Computed values

Task: estimate the AM05 result for Au6AgAl2 (space group No. 69).
Answer: DOS within ~0.2 eV of EF 0.258 states/eV per atom

Q: What does WC give for Sc2SiSe (space group No. 166) ([11-20] axis strained uniaxially by +3%)?
A: The DOS within ~0.2 eV of EF is 0.239 states/eV per atom and the average Fermi velocity is 4.872 10⁵ m/s.

Task: estimate the BLYP result for BaSrScRuO6 (space group No. 216) (remark: not the ground state).
Answer: DOS within ~0.2 eV of EF 0.204 states/eV per atom, spin polarization P close to the Fermi level 49.72 % and max. atomic spin moment ms 1.414 μB

Q: What does HSE06 hybrid DFT give for Gd3Pb7 (space group Cmmm)?
A: The DOS within ~0.2 eV of EF is 0.382 states/eV per atom, the spin polarization P close to the Fermi level is -0.47 % and the max. atomic spin moment ms is 7.185 μB.

Q: What does HSE06 hybrid DFT give for rock-salt YAs (space group Fm-3m)?
A: The DOS within ~0.2 eV of EF is 0.059 states/eV per atom.

Q: What does r2SCAN+SOC give for NbWMoSe6 (space group No. 156) (lattice fixed to that of NbWMoS6)?
A: The DOS within ~0.2 eV of EF is 0.297 states/eV per atom.

Task: estimate the DFT (PBEsol) result for Pb2ZnSnTe4 (space group No. 10).
Answer: DOS within ~0.2 eV of EF 0.169 states/eV per atom

Task: estimate the AM05 result for ReMn2Ga (space group No. 225) (remark: doubtful: the average over energy may be far from the value at the Fermi level itself, and can even change the other way).
Answer: DOS within ~0.2 eV of EF 0.671 states/eV per atom